First-principles data

Task: estimate the MACE-MPA-0 (machine-learned potential) result for In2Al2PAs3 (Cmm2).
Answer: volume per atom 25.5 Å³/atom